We ran r²SCAN on the (11-20) facet of trigonal PtSeTe in P3m1 (9.8 Å film) and found that its D(E) averaged from about 0.2 eV below to about 0.2 eV above E_F is 0.270 states/eV per atom.
We ran AM05 on orthorhombic MnVP2 in Pmn2_1 and found that its D(E) averaged from about 0.2 eV below to about 0.2 eV above E_F is 0.751 states/eV per atom.
When a sheet of PbSi4C4Sn in R3m (2 layers) is calculated with rev-vdW-DF2, the D(E) averaged from about 0.2 eV below to about 0.2 eV above E_F is 0.165 states/eV per atom.
When the (111) surface of Pd in Fm-3m (8.9 Å film) is calculated with WC, the D(E) averaged from about 0.2 eV below to about 0.2 eV above E_F is 2.194 states/eV per atom.
When Nb2CN in P-3m1 is calculated with GGA-PBE, the D(E) averaged from about 0.2 eV below to about 0.2 eV above E_F is 0.423 states/eV per atom and the ⟨v_F⟩ is 4.570 10⁵ m/s.
We ran GGA-PBE on the (0001) facet of rhombohedral BaPb3 in R-3m (5.7 Å film) and found that its D(E) averaged from about 0.2 eV below to about 0.2 eV above E_F is 0.441 states/eV per atom.
We ran WC on the (110) facet of Mo (11.1 Å film) and found that its D(E) averaged from about 0.2 eV below to about 0.2 eV above E_F is 0.804 states/eV per atom.
We ran GGA-PBEsol on beta-NiAs2 and found that its D(E) averaged from about 0.2 eV below to about 0.2 eV above E_F is 0.407 states/eV per atom.
We ran GGA-PBE on the (101) surface of L10 NiFe in P4/mmm (8.2 Å film) and found that its D(E) averaged from about 0.2 eV below to about 0.2 eV above E_F is 0.900 states/eV per atom, its spin polarisation near the Fermi level is -63.91 % and its highest spin moment of any atom is 2.831 μB.
When the (001) facet of AuCd-type MoPt (14.7 Å film) is calculated with GGA-PBEsol, the D(E) averaged from about 0.2 eV below to about 0.2 eV above E_F is 0.858 states/eV per atom.
When the (010) facet of monoclinic CoNiGeSi in P2_1/m (9.8 Å film) is calculated with DFT-LDA, the D(E) averaged from about 0.2 eV below to about 0.2 eV above E_F is 0.473 states/eV per atom.
We ran PBE+D3(BJ) on an ultrathin sheet of monoclinic Sc2Bi2As3I3 in C2/m (2 layers) and found that its D(E) averaged from about 0.2 eV below to about 0.2 eV above E_F is 0.161 states/eV per atom.